[r²SCAN+D3(BJ)] MoSSe (space group P3m1), I substituting for Se (site 3 of 3), 1 in 12: unit-cell parameter a = 3.244 angstrom, lattice parameter c = 19.15 angstrom, doped-site bond distance d_avg, averaged over the 3 nearest neighbours = 2.800 angstrom, atomic volume change ΔΩ/Ω0 = 1.540 %
[r²SCAN] YSi3 (space group I4/mmm), cadmium substituting for yttrium (site 2 of 2), sublattice concentration 1/8: unit-cell parameter a = 7.217 angstrom, lattice parameter c = 10.88 angstrom, doped-site bond distance d_avg, averaged over the 12 nearest neighbours = 3.126 angstrom, atomic volume change ΔΩ/Ω0 = 0.360 %
[r²SCAN] manganese aluminum (space group Pm-3m), chromium substituting for aluminum, sublattice concentration 1/16 (remark: doubtful): unit-cell parameter a = 3.032 angstrom, doped-site bond distance d_avg, averaged over the 8 nearest neighbours = 2.648 angstrom, atomic volume change ΔΩ/Ω0 = 0.036 %
[r²SCAN] Sr3HfAl2O9 (space group P-3m1), Ga substituting for Al, 25% Ga: unit-cell parameter a = 5.535 angstrom, lattice parameter c = 6.819 angstrom, doped-site bond distance d_avg, averaged over the 6 nearest neighbours = 1.963 angstrom, atomic volume change ΔΩ/Ω0 = 1.414 %